Compound	Case	Method	Remark	Result
amorphous Si3N4 with surface densities of 4.3 NH2 and 4.3 NH per nm²	reaction N-H* + GeH4 → N-GeH3* + H2, 1.16 nm² cell	r²SCAN+rVV10	its edge-sharing tetrahedra may be unusually reactive; one patch of a glass that a learned potential made; the slab has a lower form	length of the new Ge-N bond in the product 1.84 Å
adsorbate-free GaN(10-10)	reaction GeH4(g) → GeH3* + H* (dissociative adsorption; GeH3 goes to the N atom and H to the Ga atom) at two bonded surface atoms (bare Ga and bare N), 1.32 nm² cell	r²SCAN+rVV10	-	Ge-N bond length of the newly formed bond in the product 1.86 Å; H-Ga bond length of the newly formed bond in the product 1.55 Å